{"compound": "Hf2MoWO10", "space_group": "Cm", "method": "vdW-DF-cx", "remark": "doubtful: it includes the strain energy of another functional's geometry", "formation energy referenced to the Pm phases of HfMoO5 and HfWO5 [meV per atom]": 0.628}